First-principles data

near-interface H interstitial in Si$_3$N$_4$/Si(001), 8.5 Å deep in the Si from interface 1, bonds to 2 Si at charge +1 vs. 1 Si at charge -1 by DFT-r2SCAN (remark: one site in one model; a metastable level in HSE06; the same calculation in HSE06 missed its lab check) → thermodynamic transition level ε(+1/0) relative to the Si valence band maximum 0.64 eV, thermodynamic transition level ε(0/-1) relative to the Si valence band maximum 0.59 eV
SiO$_2$ on (001)-oriented Si, Si dangling bond (backed by three Si, a model of the Pb1 centre) near the interface, d$_{int}$ = 0.7 Å (in Si, from interface #2) by HISS (remark: one site in one model; the same calculation in HSE06 failed its lab check) → thermodynamic transition level ε(0/-1) relative to the Si valence band maximum 1.29 eV
Si2=N• dangling bond near the Si$_4$O$_5$N$_2$/Si(001) interface, within non-crystalline Si$_4$O$_5$N$_2$, 4.5 Å from interface no. 2 by DFT-HSE06 (remark: one site in one model; one charge is only metastable; this method missed its lab check) → thermodynamic transition level ε(0/-1) relative to the Si valence band maximum -0.35 eV, E$_c$ − E(0/-1), Si 1.47 eV, defect level (0/-1) above E$_V$ of a-Si$_4$O$_5$N$_2$ 2.01 eV, E$_{CBM}$(a-Si$_4$O$_5$N$_2$) − ε(0/-1) 3.99 eV
V_O near the HfO$_2$/Si(001) interface, d = 5.3 Å into a-HfO$_2$ from interface #1, Si(001) (upper face)/HfO$_2$, site CN = 3 (to Hf) by TASK (remark: one site in one model; one charge is only metastable; the glass itself may hold the carrier; the same calculation in HSE06 missed its lab check) → thermodynamic transition level ε(+1/0) relative to the Si valence band maximum 1.64 eV
Si dangling bond with two Si and one O back bonds near the interface of Si(001) with a HfO$_2$/SiO$_2$ stack, 0.5 Å into the silicon from its lower (001) interface with SiO$_2$ (interface 4) by HISS (remark: one site in one model; one charge is only metastable; the same calculation in HSE06 failed its lab check) → thermodynamic transition level ε(0/-1) relative to the Si valence band maximum 1.45 eV